{"compound": "amorphous MoO3 with 4.1 OH per nm² (a model of molybdenum's native oxide) versus amorphous SiO2 with 4.1 OH per nm²", "system": "initial uptake of HfCl4 after the inhibitor butylphosphonic acid (100 Pa; a full layer wherever it stays), precursor at 10 Pa", "method": "transition-state theory on optB88-vdW//r²SCAN+rVV10 (no better than guessing on published processes)", "remark": "r2SCAN+rVV10 missed its lab check on sticking probabilities; first steps on ideal surfaces, not a film's selectivity; one patch of a glass that a learned potential made; the slab has a lower form; this approach missed its lab check on selectivity; uptake on SiO2 may be too high; uptake on oxidised Mo is rough", "log10(rate on oxidised Mo / rate on SiO2) at 150 °C": 0.0, "log10(rate on oxidised Mo / rate on SiO2) at 250 °C": 0.0, "log10(rate on oxidised Mo / rate on SiO2) at 350 °C": 0.0}